[DFT (r2SCAN)] amorphous InGaZnO4 of low density (5.53 g/cm³), O atom (bonded to 2 Ga and 1 Zn; 3.98 Å from the defect) at an O vacancy (charge 0; the missing O was bonded to 2 In and 1 Ga; nearest metals In at 1.5 Å, Ga at 1.7 Å, In at 2.5 Å, Zn at 3.2 Å and In at 3.5 Å) (remark: not checked against measurements; a learned potential made the glass; with the core hole its sign may differ): O 1s binding energy shift in the initial-state approximation, relative to the O mean in the pristine film = -0.32 eV, initial-state O 1s core-level shift (CLS) from the same atom's binding energy in the pristine structure = 0.07 eV